First-principles data

We ran HSE on BaCaMn4As4 (space group Pm) (remark: not the ground state) and found that its density of states N(E) averaged over approximately EF ± 0.2 eV is 0.318 states/eV per atom, its electron spin polarization in an energy window around EF is 6.30 % and its maximum local spin moment is 4.080 μ_B. When CrMoN2 (space group P4/mmm, #123) is calculated with PBEsol+SOC, the magnetic moment per atom is 0.47 μB/atom. When Ag3BiSe4 (space group Amm2, #38) is calculated with r²SCAN, the density of states N(E) averaged over approximately EF ± 0.4 eV is 0.545 states/eV per atom and the configurational energy (I-42m ordering taken as zero) is 12.13 meV/atom. We ran r²SCAN on Al2AsIn3N4 (space group Imm2, #44) (+1.6% biaxial strain in the (001) plane, other dimensions held) and found that its density of states N(E) averaged over approximately EF ± 0.2 eV is 0.083 states/eV per atom, its strain energy per atom is 6.653 meV/atom and its average in-plane stress (σxx + σyy)/2 (tensile > 0) is 4.379 GPa. We ran r²SCAN+SOC on Cu5Pt (space group P4/mmm, #123) and found that its heat of formation is -0.05 eV per atom. When Ga2Te5 (space group Cmc21) (+0.8% uniaxial strain along [100]) is calculated with PET-MAD-S 1.6+D3(BJ) (machine-learned potential), the mean atomic volume is 32.2 Å3/atom. When CuPdTi4 (space group Cmmm, #65) is calculated with vdW-DF2, the density of states N(E) averaged over approximately EF ± 0.2 eV is 0.617 states/eV per atom and the structural energy difference relative to the P4/mmm form is -2.43 meV/atom. We ran GGA-PBEsol on Au5In2Sn2 (space group P-3m1, #164) and found that its density of states N(E) averaged over approximately EF ± 0.2 eV is 0.347 states/eV per atom. When GaHg5Mn2 (space group Pbam, #55) is calculated with GGA-PBEsol (remark: not the ground state; without LO-TO splitting), the highest optical phonon frequency at Γ is 249 cm-1. We ran LDA on AsCr2Te6 (space group P-31m, #162) (on the lattice of Cr2SbTe6) and found that its magnetic moment per atom is 0.48 μB/atom. We ran HSE on ordered Ta1.5Nb0.5Ru (space group C2/m, #12) and found that its density of states N(E) averaged over approximately EF ± 0.4 eV is 0.598 states/eV per atom. When GeTiY (space group P4/nmm, #129) is calculated with HSE, the density of states N(E) averaged over approximately EF ± 0.2 eV is 0.726 states/eV per atom, the Voigt–Reuss–Hill shear modulus is 56.81 GPa, the VRH-averaged elastic modulus E is 141.8 GPa, the single-crystal elastic constant C11 is 164.7 GPa, the single-crystal elastic constant C12 is 75.01 GPa and the single-crystal elastic constant C13 is 55.30 GPa.